DD-PBE0 on HSE06 geometries predicts that the Y-S pair (Y_Hf–S_O) in monoclinic hafnium oxide (charge 0, spin 1/2, on the O site with 3 Hf at a mean 2.08 Å, about C1 symmetry, nucleus: Hf with 7 O at 2.06 to 2.27 Å and 1 S at 2.76 Å, 2.76 Å from the atom with the most spin) (remark: this charge is never the stable one; the isotropic part lacks core polarization) has a Hf-177 isotropic HFCC of -10.3 MHz and a ¹⁷⁷Hf anisotropic hyperfine parameter b (A∥ = a + 2b) of 0.30 MHz.